chalcopyrite CuGaSe2 (space group I-42d), (110) surface, 5.9 Å film / PET-MAD-S 1.6 (machine-learned potential) / γ_surf: 0.4 J/m²
RbCa2Cl5 (space group Immm, orthorhombic), (100) facet, 6.3 Å thick layer / r²SCAN / IP: 6.5 eV
Mn2Ga5 (space group P4/mbm, tetragonal), (100) facet, 4.3 Å thick layer / r²SCAN / γ_surf: 1.1 J/m²
CaAg2Ga (space group R-3m, rhombohedral) / r2SCAN+D3(BJ) / electronic density of states near the Fermi level (within about 0.2 eV): 0.346 states/eV per atom / avg. Fermi velocity v_F: 8.936 10⁵ m/s
Ta4W5 (space group I4/mmm) / EAM (force field) / V/N: 17 A^3/atom
Sc5Pd4Zn (space group P4/mmm, tetragonal), (110) facet, 4.6 Å thick layer / optPBE-vdW (remark: doubtful: it includes the strain energy of another functional's geometry) / γ_surf: 1.3 J/m²
V2Ir9Zn (space group P4/mmm, tetragonal) / HSE12s / electronic density of states near the Fermi level (within about 0.4 eV): 0.530 states/eV per atom
Zr3Au2Al (space group Fd-3m, cubic), zinc dopant on a gold site (Zn_Au), 1 out of 8 / HSE / calculated energy gap between occupied and unoccupied states: 0.000 eV